Simulation summary

When diffusion of the pair of substitutional Mg and a vacancy on Cu sites in bulk θ-CuAl2 is calculated with DFT (r2SCAN) (remark: not checked against measurements; the defect's lowest form includes an antisite, and might come apart; a path might leave an antisite behind), the diffusion barrier is 1.11 eV.
When In_i diffusion in cubic scandium(III) oxide (path: the lowest for long-range travel, charge +1) is calculated with DFT (r2SCAN) (remark: not checked against measurements), the activation energy for migration is 1.45 eV.
When Os diffusion via vacancies in Ru2Al3 in I4/mmm, #139 (Ru-site substitutional–vacancy pair, vacancy also on the Ru site) is calculated with PBEsol on r²SCAN geometries (remark: not checked against measurements; an upper bound; activation energies built on it missed their lab check), the activation energy for migration within the (001) plane is 3.08 eV, the upper bound on the 3D migration barrier is 7.23 eV and the E_saddle,max (solute hops) − E_min (solute–vacancy pair) is 2.88 eV.
When Fe diffusion via vacancies in osmium (Os) in P63/mmc, #194 (Os-site substitutional–vacancy pair, vacancy also on the Os site) is calculated with PBEsol on r²SCAN geometries (remark: not checked against measurements), the activation energy for migration within the (001) plane is 2.83 eV, the upper bound on the 3D migration barrier is 2.92 eV, the E_saddle,max (solute hops) − E_min (solute–vacancy pair) is 1.84 eV and the solute–vacancy binding energy (positive = attractive) is -0.07 eV.
When Au migration by the interstitial mechanism in Pd2Si in P-62m is calculated with DFT (r2SCAN) (remark: not checked against measurements; the whole cell distorts, so it may depend on the cell's size), the activation energy for migration within the (001) plane is 3.38 eV, the upper bound on the 3D migration barrier is 3.44 eV and the dissolution energy of Au at the rate-limiting saddle point (reference: bulk gold) is 4.05 eV.
We ran DFT (PBEsol) on diffusion of the interstitial O along the (211) twin boundary in C11b MoSi2 (remark: not checked against measurements) and found that its ΔEm ([1-20]) is 1.09 eV, its ΔEm ([21-5]) is 1.09 eV, its lowest-direction migration energy relative to bulk is 0.21 eV and its migration barrier in the easiest direction minus the bulk's, plus the segregation energy is -1.66 eV.
When In diffusion via vacancies in TiTaN2 in I41/amd, #141 (ordered alloy, substitutional on the N site, paired with a N vacancy) is calculated with RPBE on r²SCAN geometries (remark: not checked against measurements; activation energies built on it missed their lab check), the migration barrier Em (∥ [010]) is 2.09 eV, the upper bound on the 3D migration barrier is 2.16 eV and the E_saddle,max (solute hops) − E_min (solute–vacancy pair) is 1.00 eV.
When Y diffusion via vacancies in rhodium aluminide (RhAl) in Pm-3m, #221 (Rh-site substitutional–vacancy pair, vacancy also on the Rh site) is calculated with PBEsol on r²SCAN geometries (remark: not checked against measurements; an upper bound; activation energies built on it missed their lab check), the 3D migration barrier is 3.70 eV and the E_saddle,max (solute hops) − E_min (solute–vacancy pair) is 1.82 eV.